Calculated properties

## luzonite Ga0.75Al0.25As (space group P-43m, No. 215), Ga-site Re, ordered phase of the alloy
DD-RSH-CAM results
minimum Re–As interatomic distance in charge state -1: 2.39 Å
off-center displacement of Re (charge state -1): 0.12 Å